SrPbMgO2ICl (Cm) by HSE06 → lowest optical phonon frequency at Γ (imaginary shown as negative) 50.94 cm^-1